{"compound": "yttrium manganese boride (YMnB₄)", "space_group": "Pbam", "method": "DFT-r2SCAN", "density [g/cm³]": 5.33, "decomposition energy ΔEd (compound minus competing phases) [meV/atom]": -57, "cohesive energy of the solid [eV/atom]": 6.01, "DOS at the Fermi level [per eV per atom]": 0.26}
{"compound": "Mn2RuAl", "space_group": "F-43m", "method": "r2SCAN+DMFT at 600 K with a fixed double counting", "proportion of states on the magnetic ions at the poorer edge of the DMFT band gap, defined as 0 if the gap is absent or set by a broad band [%]": 0.00}